HSE06 + spin-orbit coupling gives mobile electrons in MgCuYSe$_3$ (space group P2$_1$/m, #11) a Seebeck coefficient at 600 K and a carrier concentration of 1e+18 cm⁻³ of -494 μV/K, a Seebeck coefficient at 600 K and a carrier concentration of 1e+19 cm⁻³ of -298 μV/K and a Seebeck coefficient at 600 K and a carrier concentration of 1e+20 cm⁻³ of -124 μV/K.

r2SCAN + spin-orbit coupling predicts that mobile electrons in BiCaO$_3$ (space group R3, #146) has a Seebeck coefficient at 600 K and a carrier concentration of 1e+18 cm⁻³ of -796 μV/K, a Seebeck coefficient at 600 K and a carrier concentration of 1e+19 cm⁻³ of -597 μV/K, a Seebeck coefficient at 600 K and a carrier concentration of 1e+20 cm⁻³ of -399 μV/K and a Seebeck coefficient at 600 K and a carrier concentration of 1e+21 cm⁻³ of -199 μV/K.

HSE06 + spin-orbit coupling predicts that mobile electrons in Sr$_3$SiO$_5$ (space group I4/mcm, #140) has a Seebeck coefficient at 600 K and a carrier concentration of 1e+18 cm⁻³ of -475 μV/K, a Seebeck coefficient at 600 K and a carrier concentration of 1e+19 cm⁻³ of -282 μV/K, a Seebeck coefficient at 600 K and a carrier concentration of 1e+20 cm⁻³ of -130 μV/K and a Seebeck coefficient at 600 K and a carrier concentration of 1e+21 cm⁻³ of -85 μV/K.

HSE06 + spin-orbit coupling gives electrons in Li3In2(PO4)3 (space group R-3) a Seebeck coefficient at 600 K and a carrier concentration of 1e+18 cm⁻³ of -509 μV/K, a Seebeck coefficient at 600 K and a carrier concentration of 1e+19 cm⁻³ of -313 μV/K and a Seebeck coefficient at 600 K and a carrier concentration of 1e+20 cm⁻³ of -136 μV/K.

r2SCAN + spin-orbit coupling gives electrons in Ba2ZrTaS6 (space group P21/c) (remark: The undoped crystal's own electrons and holes change the coefficient by 10 μV/K or more up to 10²¹ per cm³ at 300 K, up to 10²¹ at 600 K and up to 10²¹ at 900 K, and the second set's often at heavier doping and lower temperature too. Those values hang on the overlap, and on giving electrons and holes the same relaxation time. r2SCAN can close a real gap. HSE06 gives these bands no gap) a Seebeck coefficient at 600 K and a carrier concentration of 1e+18 cm⁻³ of -20 μV/K, a Seebeck coefficient at 600 K and a carrier concentration of 1e+19 cm⁻³ of -20 μV/K, a Seebeck coefficient at 600 K and a carrier concentration of 1e+20 cm⁻³ of -20 μV/K and a Seebeck coefficient at 600 K and a carrier concentration of 1e+21 cm⁻³ of -16 μV/K.

HSE06 + spin-orbit coupling gives mobile electrons in NbCl$_4$ (space group C2/m, #12) a Seebeck coefficient at 600 K and a carrier concentration of 1e+18 cm⁻³ of -712 μV/K, a Seebeck coefficient at 600 K and a carrier concentration of 1e+19 cm⁻³ of -514 μV/K, a Seebeck coefficient at 600 K and a carrier concentration of 1e+20 cm⁻³ of -317 μV/K and a Seebeck coefficient at 600 K and a carrier concentration of 1e+21 cm⁻³ of -128 μV/K.

r2SCAN + spin-orbit coupling predicts that hole transport in CuC$_2$N$_3$ (space group Cmcm, #63) has a Seebeck coefficient at 600 K and a carrier concentration of 1e+18 cm⁻³ of 829 μV/K, a Seebeck coefficient at 600 K and a carrier concentration of 1e+19 cm⁻³ of 630 μV/K, a Seebeck coefficient at 600 K and a carrier concentration of 1e+20 cm⁻³ of 433 μV/K and a Seebeck coefficient at 600 K and a carrier concentration of 1e+21 cm⁻³ of 240 μV/K.

r2SCAN + spin-orbit coupling predicts that hole transport in ScLaSrO$_4$ (space group Cmc2$_1$, #36) has a Seebeck coefficient at 600 K and a carrier concentration of 1e+18 cm⁻³ of 740 μV/K, a Seebeck coefficient at 600 K and a carrier concentration of 1e+19 cm⁻³ of 541 μV/K, a Seebeck coefficient at 600 K and a carrier concentration of 1e+20 cm⁻³ of 346 μV/K and a Seebeck coefficient at 600 K and a carrier concentration of 1e+21 cm⁻³ of 172 μV/K.